First-principles data

monoclinic HfO2 (P2_1/c), Si_Hf–O_i pair, charge 0, at a 4-fold site of O, C1 symmetry, local vibrational mode: the highest of 2, mainly a stretch of O-O by DFT-r2SCAN (remark: its lab check passed, but had no case like this) → isotopic shift in harmonic frequency when the defect's ¹⁶O is replaced by ¹⁸O -25.2 1/cm, harmonic mode shift Δν upon ¹⁸O labeling of one ¹⁶O site 1.44 Å away from the defect O -28.6 1/cm
Si-I, C_i–H_i pair, charge 0, C1 symmetry, local vibrational mode: the 7th highest of 7, mostly of atoms other than the defect's H and C by DFT-r2SCAN → Δω_harm (¹²C→¹³C at defect C) -1.3 1/cm
4H-SiC (P63mc), interstitial N next to interstitial O, 4H polytype, charge +1, Cs symmetry, local vibrational mode: the 2nd highest of 5 found about its light atoms by DFT-r2SCAN → harmonic wavenumber shift Δν for ¹⁵N-for-¹⁴N substitution at the defect's nitrogen atom -6.7 1/cm, isotopic shift in harmonic frequency when the defect's ¹⁶O is replaced by ¹⁸O -13.2 1/cm, change in harmonic vibrational frequency when carbon-13 replaces one carbon-12 atom 1.45 Å from the defect's oxygen -17.7 1/cm
alpha-quartz SiO2, C_Si–V_Si pair, charge 0, C1 symmetry, local vibrational mode: the 5th highest of 5, in a phonon gap by DFT-r2SCAN (remark: its lab check passed, but had no case like this; may depend on the cell's size and k-points; may lie within the host's longitudinal optical band) → isotopic shift in harmonic frequency when the defect's ¹⁶O is replaced by ¹⁸O -2.6 1/cm
beta-Si3N4 (P6_3/m), Ti_Si–H_i pair, charge +1, C1 symmetry, local vibrational mode: the highest of 4, mainly a stretch of N-H by DFT-r2SCAN (remark: rough, as the stretch pulls hard on its neighbours) → H→D isotope shift of the defect's harmonic vibrational frequency -670.4 1/cm, ratio of harmonic wavenumbers before and after replacing the H atom in the defect with deuterium 1.362, isotopic shift in harmonic frequency on replacing ¹⁴N with ¹⁵N at a site 1.07 Å from the defect's H -5.7 1/cm